Computed values

Within DFT-PBE, TaNb2WC2 [P3m1] (P3m1 order with 40% unlike pairs) is found to have an a-axis length of 3.114 Å, a c-axis length of 9.756 Å, a mass per unit volume of 11.64 g/cm3 and a ⟨dNN⟩ of 2.170 Å.